Formula  Space group  System  Functional  Surface energy [J/m2]
Be16Zn16Te31S  Imm2  (111) face  DFT (r2SCAN)  0.3